{"compound": "TiNiGe2", "space_group": "Pmn21", "system": "(100) surface, 7.7 Å film", "method": "DFT-PBE", "electronic density of states near the Fermi level (within about 0.2 eV) [states/eV per atom]": 0.614}
{"compound": "Fe6AlAsN2(100)", "space_group": "I-42m", "system": "5.2-Å-thick slab", "method": "DFT-PBEsol", "electronic density of states near the Fermi level (within about 0.2 eV) [states/eV per atom]": 0.995, "spin polarization around the Fermi energy [%]": -57.75, "largest single-site spin moment (m_max) [μB]": 2.136}
{"compound": "NbWS3Se", "space_group": "C2/m", "system": "sheet, 2 layers", "method": "vdW-DF-C09", "electronic density of states near the Fermi level (within about 0.2 eV) [states/eV per atom]": 0.559}
{"compound": "Ti-Mn-Co compound Ti2MnCo", "space_group": "P4/mmm", "system": "(110)-oriented surface, 6.2-Å-thick slab", "method": "DFT-PBE", "remark": "doubtful", "electronic density of states near the Fermi level (within about 0.2 eV) [states/eV per atom]": 1.266}
{"compound": "ScBN2", "space_group": "C2/m", "system": "(100) surface, 10.1 Å film", "method": "DFT-PBE", "electronic density of states near the Fermi level (within about 0.2 eV) [states/eV per atom]": 0.152}
{"compound": "epsilon-TaN(10-10)", "space_group": "P-62m", "system": "7.5-Å-thick slab", "method": "DFT-PBEsol", "electronic density of states near the Fermi level (within about 0.2 eV) [states/eV per atom]": 0.375}
{"compound": "molybdenum arsenide Mo5As4", "space_group": "I4/m", "system": "(110)-oriented surface, 20.5-Å-thick slab", "method": "DFT-PBE", "electronic density of states near the Fermi level (within about 0.2 eV) [states/eV per atom]": 0.554}
{"compound": "fluorite-type Al2Cu(110)", "system": "8.1-Å-thick slab", "method": "PBE+D4", "remark": "doubtful", "electronic density of states near the Fermi level (within about 0.2 eV) [states/eV per atom]": 0.536}
{"compound": "BaSi2", "space_group": "P6/mmm", "system": "(11-20) surface, 4.1 Å film", "method": "PBE+D3(BJ)", "electronic density of states near the Fermi level (within about 0.2 eV) [states/eV per atom]": 0.446}
{"compound": "GeSi2C2Sn(100)", "space_group": "Imm2", "system": "9.3-Å-thick slab", "method": "DFT-PBEsol", "electronic density of states near the Fermi level (within about 0.2 eV) [states/eV per atom]": 0.239}
{"compound": "MgTaN2", "space_group": "P4/mmm", "method": "DFT (LDA)", "electronic density of states near the Fermi level (within about 0.2 eV) [states/eV per atom]": 0.178, "avg. Fermi velocity vF [10⁵ m/s]": 9.392}
{"compound": "titanium tantalum silicide TiTaSi4", "space_group": "F222", "system": "(110)-oriented surface, 8.3-Å-thick slab", "method": "WC", "electronic density of states near the Fermi level (within about 0.2 eV) [states/eV per atom]": 0.551}
{"compound": "Si5C2Ge3", "space_group": "Imm2", "system": "(100) surface, 7.0 Å film", "method": "DFT-PBEsol", "electronic density of states near the Fermi level (within about 0.2 eV) [states/eV per atom]": 0.165}
{"compound": "FeI2", "space_group": "P-3m1", "system": "sheet, 4 layers", "method": "DFT-r2SCAN", "remark": "not the ground state", "electronic density of states near the Fermi level (within about 0.2 eV) [states/eV per atom]": 0.890, "spin polarization around the Fermi energy [%]": -100, "largest single-site spin moment (m_max) [μB]": 3.505}
{"compound": "barium magnesium silicide BaMgSi", "space_group": "P4/nmm", "method": "DFT-PBEsol", "electronic density of states near the Fermi level (within about 0.2 eV) [states/eV per atom]": 0.125}
{"compound": "C54 TiGe2(001)", "space_group": "Fddd", "system": "11.0-Å-thick slab", "method": "DFT (LDA)", "electronic density of states near the Fermi level (within about 0.2 eV) [states/eV per atom]": 0.767}
{"compound": "zirconium molybdenum nitride ZrMoN2", "space_group": "P-6m2", "system": "(11-20)-oriented surface, 9.0-Å-thick slab", "method": "DFT-PBE", "electronic density of states near the Fermi level (within about 0.2 eV) [states/eV per atom]": 0.675}
{"compound": "tin platinum selenide SnPtSe4", "space_group": "C2/m", "method": "vdW-DF-cx", "electronic density of states near the Fermi level (within about 0.2 eV) [states/eV per atom]": 0.126}
{"compound": "FeB-type LaSi", "method": "PBE+D3(BJ)", "electronic density of states near the Fermi level (within about 0.2 eV) [states/eV per atom]": 0.861}
{"compound": "RuNiGe2", "space_group": "P21", "system": "(100) surface, 14.3 Å film", "method": "DFT (LDA)", "electronic density of states near the Fermi level (within about 0.2 eV) [states/eV per atom]": 0.474}
{"compound": "niobium iridium silicide NbIrSi", "space_group": "Pnma", "system": "(001)-oriented surface, 14.5-Å-thick slab", "method": "revPBE", "electronic density of states near the Fermi level (within about 0.2 eV) [states/eV per atom]": 0.636}
{"compound": "Ta(001)", "space_group": "Pm-3n", "system": "5.9-Å-thick slab", "method": "DFT-PBEsol", "electronic density of states near the Fermi level (within about 0.2 eV) [states/eV per atom]": 1.788}
{"compound": "Cu-Sn compound Cu3Sn", "system": "(0001) film, thickness ≈ 8 Å, Ga substituted for the outermost Sn", "method": "DFT-PBEsol", "electronic density of states near the Fermi level (within about 0.2 eV) [states/eV per atom]": 0.444}
{"compound": "PtCrSb2", "space_group": "P-3m1", "method": "DFT-PBEsol", "electronic density of states near the Fermi level (within about 0.2 eV) [states/eV per atom]": 0.612, "avg. Fermi velocity vF [10⁵ m/s]": 5.147, "spin polarization around the Fermi energy [%]": -6.02, "G_Hill [GPa]": 38.56, "E_VRH [GPa]": 102.7, "single-crystal elastic constant C11 [GPa]": 138.3}
{"compound": "BP", "system": "(110) film, thickness ≈ 8 Å, Sb substituted for the outermost P", "method": "PBE+D3", "electronic density of states near the Fermi level (within about 0.2 eV) [states/eV per atom]": 0.256}
{"compound": "C40 NbSi2", "space_group": "P6422", "method": "DFT (LDA)", "electronic density of states near the Fermi level (within about 0.2 eV) [states/eV per atom]": 0.394}
{"compound": "SrZrBi2", "space_group": "R-3m", "method": "optB88-vdW", "electronic density of states near the Fermi level (within about 0.2 eV) [states/eV per atom]": 0.261, "avg. Fermi velocity vF [10⁵ m/s]": 5.558}
{"compound": "WSiC2(11-20)", "space_group": "R3m", "system": "9.3-Å-thick slab", "method": "WC", "electronic density of states near the Fermi level (within about 0.2 eV) [states/eV per atom]": 0.394}
{"compound": "MnP-type NiGe(001)", "system": "8.5-Å-thick slab", "method": "WC", "remark": "doubtful", "electronic density of states near the Fermi level (within about 0.2 eV) [states/eV per atom]": 0.508}
{"compound": "titanium niobium silicide TiNbSi4", "space_group": "F222", "method": "DFT-PBEsol", "electronic density of states near the Fermi level (within about 0.2 eV) [states/eV per atom]": 0.255, "G_Hill [GPa]": 129.5, "E_VRH [GPa]": 309.6}
{"compound": "Ni(001)", "space_group": "Fm-3m", "system": "3.5-Å-thick slab", "method": "DFT-PBE", "electronic density of states near the Fermi level (within about 0.2 eV) [states/eV per atom]": 1.599, "spin polarization around the Fermi energy [%]": -75.66, "largest single-site spin moment (m_max) [μB]": 0.692}
{"compound": "ruthenium germanide RuGe2", "system": "(111) film, thickness ≈ 14 Å, Ir substituted for the outermost Ge", "method": "DFT (LDA)", "electronic density of states near the Fermi level (within about 0.2 eV) [states/eV per atom]": 0.892}